Simulation summary

Q: What does optB88-vdW//r2SCAN+rVV10 give for (1-ethyl-1,4-cyclohexadiene)(ethylbenzene)ruthenium adsorbed on α-cristobalite SiO2(101) with 4.9 Si-H per nm² (1.63 nm² cell) (remark: not checked against measurements)?
A: The molecular adsorption energy (negative if bound) is -0.91 eV.

Q: What does RPBE//r2SCAN+rVV10 give for bis(2,4-dimethylpentadienyl)ruthenium adsorbed on bare (111) face of copper (1.48 nm² surface unit cell) (remark: not checked against measurements)?
A: The molecular adsorption energy (negative if bound) is 0.65 eV.

Task: estimate the r2SCAN+rVV10 result for (diisopropylamino)silane adsorbed on a full inhibitor layer of butanethiol (bound by BuSH → C4H9S* + ½ H2; 6.1 per nm²), less one molecule per cell, on bare (110) face of tungsten (1.48 nm² surface unit cell) (remark: not checked against measurements; the reference layer relaxed to a lower form).
Answer: molecular adsorption energy (negative if bound) -0.49 eV

Task: estimate the optB88-vdW//r2SCAN+rVV10 result for HfCl4 adsorbed on a full inhibitor layer of (dimethylamino)trimethylsilane (bound by SiMe3(NMe2) + H* → SiC3H9* + C2H7N; 3.3 per nm²) on Si₀.₅Ge₀.₅(100) whose mixed Si-Ge dimers bear OH on Si and H on Ge, on alternating sides of the row (1.22 nm² surface unit cell) (remark: not checked against measurements; one random arrangement of the alloy).
Answer: molecular adsorption energy (negative if bound) -0.47 eV